DFT results

Compound & Symmetry & Case & Method & IP [eV] \\
\hline
SiTe & Cmc2₁, no. 36 & two-dimensional structure, thickness of 3 layers & r2SCAN+D4 & 4.65 \\
SnTeS₄ & C2/m, no. 12 & two-dimensional structure, thickness 1 layer & HSE06+D3 & 6.27 \\
SrAl₂Te₄ & - & (100) thin film, approximately 12 Å thick, indexed in the ordered unit cell, with S on the outermost Te sites & HSE & 5.79 \\
CoGeTe & Pbca & (001) surface, 11.0 Å film & HSE & 5.34 \\